Simulation summary

ScAl₃O₆ in P3̄m1, #164 was studied in r2SCAN, where its formation enthalpy equals -3.1 eV per atom.
Ag₂Ir₂O₅ in Cmcm, #63 was studied in r2SCAN, where its formation enthalpy equals -0.5 eV per atom.
Cu₂HfO₄ in I4₁/a, #88 was studied in r2SCAN, where its formation enthalpy equals -2.0 eV per atom.
Within r²SCAN+rVV10, GaGeCO₆ in P1, #1 is found to have a formation enthalpy of -1.6 eV per atom.
LaAl₃Te₆ in C2/m, #12 was studied in r²SCAN+rVV10, where its formation enthalpy equals -0.8 eV per atom.
Ni₃Fe₈TeO₁₈ in P3, #143 was studied in r²SCAN+U, where its formation enthalpy equals -1.5 eV per atom.
Within r2SCAN, Ni9Sn in P4/mmm is found to have a formation enthalpy of 0.0 eV per atom.
KSbO3-type La₃Ir₃O₁₁ was studied in r2SCAN, where its formation enthalpy equals -2.2 eV per atom.
Co5Zn4 in I4/mmm was studied in r2SCAN, where its formation enthalpy equals 0.0 eV per atom.
Within r²SCAN+rVV10, Bi₂SiSe₅ in P2₁/c, #14 is found to have a formation enthalpy of -0.4 eV per atom.
La₂PtBiSb in P6̄m2, #187 was studied in r²SCAN+D4, where its formation enthalpy equals -1.3 eV per atom.
Mg3Mo2H18 in P-3 was studied in r²SCANh, where its formation enthalpy equals -0.1 eV per atom.
TlNiInI6 in P312 was studied in r²SCAN+U, where its formation enthalpy equals -0.5 eV per atom.
Within r2SCAN, NbCr₂C₂ in R3̄m, #166 is found to have a formation enthalpy of -0.2 eV per atom.
Within r2SCAN, Cu2ZrO4 in I41/a is found to have a formation enthalpy of -2.0 eV per atom.
Within r²SCAN+rVV10, Au₂WSiTe₅ in P1̄, #2 is found to have a formation enthalpy of 0.0 eV per atom.